compound  space group  case  method  remark  result
moly disilicide  I4/mmm, tetragonal  C11b structure, in compression along [110], other stresses relaxed  DFT-r2SCAN  -  dilatation ΔV/V$_{0}$ at an applied compressive strain of 12% -7.5 %; dilatation ΔV/V$_{0}$ at an applied compressive strain of 14% -8.2 %
gaseous Al(iPr-amd)(C2H5)2  -  iPr-amd: N,N'-diisopropylacetamidinate  PBE0-D3(BJ)  -  r(Al–C) between the central atom and the ligand 1.972 Å; r(Al–N) between the central atom and the ligand 1.941 Å; intrinsic atomic orbital charge of the central Al atom 1.09 e; q$_{Bader}$ of the central Al 2.37 e
adsorbate-free Cu(111) surface  -  ordered monolayer of the thiol C10H5F17S (R-SH → RS* + ½ H2, R = 1H,1H,2H,2H-perfluorodecyl), 2.6 molecules per nm², 1 per cell  BEEF-vdW on rev-vdW-DF2 geometries  not checked against measurements; without the metal adatoms that real thiolates bind  per-molecule reaction energy ΔE$_{r}$ (from the uncoated surface and gaseous reactant, ΔE$_{r}$ < 0 favorable) -1.34 eV
amorphous 5:1:6 indium-gallium-zinc oxide  -  36 Zn atoms, defect-free, quenched sample 3  DFT-r2SCAN  not checked against measurements; a learned potential made the glass  std dev of initial-state ΔBE(Zn 1s) over atomic sites 0.20 eV; initial-state min(E$_{B}$) − ⟨E$_{B}$⟩ for Zn 1s -0.37 eV; max. initial-state Zn 1s BE shift (vs. the mean of these Zn atoms) 0.34 eV
surface reaction NHCHCHN_ads → NCHCHN_ads + H_ads on NiAl(110), Al/Ni termination  -  -  r2SCAN+rVV10//rev-vdW-DF2  not checked against measurements  reaction energy for separately adsorbed reactants and products -0.20 eV
amorphous SiO$_{2}$ with an OH coverage of 4.1 nm⁻²  -  etch step (*O)SiF3 + HF(g) → *OH + SiF4(g) (HF breaking the last Si-O back bond; once the site has reacted with 2 HF), at a site where one Si atom starts bonded to F at 1.57, F at 1.57, F at 1.57, O at 1.59 Å, 1.45 nm² cell  transition-state theory on ωB97M-V//r2SCAN+rVV10 with a CCSD(T) cluster correction  r2SCAN+rVV10 missed its lab check on barriers; one patch of a glass that a learned potential made; one site of one small amorphous model; the surface is metastable, as it has a lower form  common logarithm of the reaction frequency per free site in s⁻¹ at 250 °C, gas supplied at 1 Torr -5.8; common logarithm of the reaction frequency per free site in s⁻¹ at 600 °C, gas supplied at 1 Torr -2.6; log10 of the rate constant (s⁻¹) from the adsorbed state at 25 °C -12.7; log10 of the rate constant (s⁻¹) from the adsorbed state at 250 °C -2.0; log10 of the rate constant (s⁻¹) from the adsorbed state at 600 °C 3.8
clean Pd-terminated Pd$_{2}$Si(11-20) surface (Fe$_{2}$P-type structure)  -  cut with its top layer 0.69 Å above the next (Si) layer, primitive surface cell  DFT-r2SCAN  -  outermost interlayer spacing change (+ expansion, − contraction) -22.2 %
a-InGaZnO$_{4}$ model prepared by cooling at 270 K/ps  -  Ga atom (bonded to 5 O at 1.87 to 2.04 Å), defect-free, quenched sample 4  LAK on r2SCAN geometries  such values missed their lab check; a learned potential made the glass; the sign means little, as η is near 1  NQCC C_Q for Ga-71 10.2 MHz